We ran DFT (r2SCAN) on the (100) surface of GeSc2Se2Te2 (space group No. 44) (8.3 Å film) (remark: doubtful: it includes the strain energy of another functional's geometry) and found that its surface energy is 0.2 J/m2.
We ran DFT (PBE) on the (10-10) surface of Ta2NbC3 (space group P-3m1) (8.2 Å film) (remark: doubtful: it includes the strain energy of another functional's geometry) and found that its surface energy is 3.4 J/m2.
When the (10-10) surface of TiS (space group P63/mmc) (8.3 Å film) is calculated with DFT (PBE) (remark: doubtful: it includes the strain energy of another functional's geometry), the surface energy is 1.2 J/m2.
When the (110) surface of InSb-I (6.9 Å film) is calculated with DFT (PBEsol), the surface energy is 0.5 J/m2.
We ran DFT (r2SCAN) on the (001) surface of rock salt TiN (space group No. 225) (8.4 Å film) and found that its surface energy is 1.5 J/m2.
We ran DFT (PBE) on the (0001) surface of hexagonal La2O3 (12.1 Å film) and found that its surface energy is 0.7 J/m2.
We ran DFT (PBEsol) on the (110) surface of CoFeB (space group No. 69) (7.1 Å film) and found that its surface energy is 3.0 J/m2.
When the (010) surface of PtPdSi (space group C2/m) (7.9 Å film) is calculated with DFT (r2SCAN) (remark: doubtful: it includes the strain energy of another functional's geometry), the surface energy is 1.5 J/m2.